DFT results

HSE06 run on BaNiS2 [P4/nmm] finished: computed band gap = 0.80 eV
r2SCAN+rVV10 run on Ba₆Bi₂IBr₃ [C2/m] finished: computed band gap = 0.00 eV
r²SCAN run on La12Ni6Si [Im-3] finished: computed band gap = 0.00 eV
HSE06 run on CeFe₂Cl₈ [C2/m] finished: computed band gap = 0.41 eV
r²SCAN run on Y₃ONTe₂ [Pnma] finished: computed band gap = 1.44 eV
HSE06 run on LiScPuCl₆ [P-31c] finished: computed band gap = 0.77 eV
HSE06 run on GdAg₂InO₄ [P-3m1] finished: computed band gap = 1.99 eV
r²SCAN run on Ba₂Pd₄As₃P [P-4m2] finished: computed band gap = 0.00 eV
HSE06 run on VMoTeSe3 [P3m1] finished: computed band gap = 0.00 eV
HSE06 run on CaVF₄ [C2/c] finished: computed band gap = 3.58 eV
HSE06 run on ZnRuCl6 [C2/m] finished: computed band gap = 2.12 eV
HSE06 run on KScGeBr₆ [P-31c] finished: computed band gap = 3.83 eV